Computed values

| compound | case | functional | remark | result |
|---|---|---|---|---|
| amorphous Si2N2O | Ca at an interstitial site, averaged over sites | HSE06 | this method failed its lab check in oxides; a learned potential made the glass; only 3 of 6 sites gave a value | Hubbard correlation energy U_eff of the center with charge +1 -0.04 eV |
| amorphous Al2O3 | Bi dopant on an Al site, averaged over sites | HSE06 | this method failed its lab check; a learned potential made the glass; only 3 of 6 sites gave a value | Hubbard correlation energy U_eff of the center with charge +1 0.05 eV; Hubbard correlation energy U_eff of the center with charge 0 3.71 eV |